| formula | symmetry | system | observed | theory | remark | result |
|---|---|---|---|---|---|---|
| C2Si2TaTi3 | Pmm2 | - | - | r2SCAN meta-GGA | doubtful: the average over energy may be far from the value at the Fermi level itself, and can even change the other way | mean density of states in a window of roughly ±0.2 eV centred on E_F 0.508 states/eV per atom |
| Fe2S2SeTe | Pm | at 12 gigapascals | - | PBEsol+DMFT | - | maximum long-time d-shell magnetic moment in the paramagnetic phase 0.053 μB; maximum short-time (τ = 0) d-shell moment 1.529 μB |
| Nb2Fe3Ni | R-3m | spins up-up-down | - | LDA (VWN) | doubtful | relative energy ΔE (FM start = 0) 58.30 meV per Fe atom |
| AgAu4In6Sr2Y4Zn | Imm2 | - | - | HISS | - | computed band gap 0.0 eV |
| O5Ta2 | Pmmn | - | O5Ta2 (phase not stated): band gap = 4.2 eV (300 K) | LC-ωPBE | - | computed band gap 9.0 eV |
| CaCu2GaY | Imm2 | - | - | MACE-MPA-0 (machine-learned potential) | - | polycrystalline shear modulus in the Voigt-Reuss-Hill approximation 20.98 GPa; aggregate Young's modulus Y (VRH) 56.05 GPa; Poisson's ratio (Hill) 0.335; longitudinal wave speed c_L in a polycrystal 3.994 km s⁻¹; speed of sound (shear waves, polycrystal) 1.987 km s⁻¹; Debye characteristic temperature from elastic data 243.1 K |
| CdSnTi6 | Pmm2 | - | - | PET-OMAD-S (machine-learned potential) | - | wavenumber of the lowest-lying optical phonon at the Brillouin zone centre (negative if imaginary) 79.78 1/cm |
| PbB2S4 | I422 | on the lattice of PbB2Se4 | - | HSE06 hybrid DFT | - | computed band gap 2.9 eV |